Simulation summary

bare Mo(110) surface relative to amorphous SiO2 with 4.1 OH nm⁻², initial uptake of tricarbonyl(trimethylenemethane)ruthenium after the inhibitor ethanol (100 Pa; a full layer wherever it stays), precursor at 10 Pa | transition-state theory on optB88-vdW//r2SCAN+rVV10 (no better than guessing on published processes) (remark: r2SCAN+rVV10 missed its lab check on sticking probabilities; first steps on ideal surfaces, not a film's selectivity; one patch of a glass that a learned potential made; the reference surface relaxed to a lower form; the slab has a lower form; this approach missed its lab check on selectivity; uptake on Mo(110) is rough) | log10 of the Mo(110)/SiO2 uptake rate ratio at 150 °C -5.1